Simulation summary

GaN (P6$_{3}$mc), neutral N self-interstitial (N$_\text{i}$), under +3.6% of biaxial strain in the (0001) plane, 36-atom cell by DFT (PBE) -> total magnetic moment per cell 1 Bohr magnetons, maximum spin magnetic moment on a single atom 0.277 Bohr magnetons
Au$_{2}$Mn (I4/mmm), Ga dopant on an Au site (Ga$_\text{Au}$), 1 in 18 by r2SCAN meta-GGA (remark: doubtful) -> total magnetic moment per cell 38.27 Bohr magnetons
NaAgN2O4 (Cm), C-on-N substitution (site 2 of 2), 12.5% C doping by DFT (PBE) -> total magnetic moment per cell 1 Bohr magnetons, maximum spin magnetic moment on a single atom 0.261 Bohr magnetons
rhombohedral AlF$_{3}$, Ni dopant on an Al site (Ni$_\text{Al}$), 1 in 8 by DFT (PBEsol) -> total magnetic moment per cell 1 Bohr magnetons, maximum spin magnetic moment on a single atom 0.804 Bohr magnetons
LiNbO3-type ZnGeO3 (R3c), neutral Zn-on-Ge antisite, 40-atom cell by MS2 -> total magnetic moment per cell 2 Bohr magnetons, maximum spin magnetic moment on a single atom 0.141 Bohr magnetons
Ge$_{7}$Si (Pmn2$_{1}$), neutral Ge-site vacancy (V$_\text{Ge}$) (site 2 of 7), 32-atom cell by DFT (PBEsol) (remark: doubtful) -> total magnetic moment per cell 0.322 Bohr magnetons, maximum spin magnetic moment on a single atom 0.028 Bohr magnetons
Br$_{3}$ISiSr$_{4}$ (P-43m), neutral Br-site vacancy (V$_\text{Br}$), 36-atom cell by DFT-LDA (remark: doubtful) -> total magnetic moment per cell 0.193 Bohr magnetons, maximum spin magnetic moment on a single atom 0.003 Bohr magnetons
Al$_{2}$B$_{3}$N$_{5}$ (R3m), Pb dopant on an Al site (Pb$_\text{Al}$) (site 2 of 2), 1 in 8 by mBJ -> total magnetic moment per cell 1 Bohr magnetons, maximum spin magnetic moment on a single atom 0.313 Bohr magnetons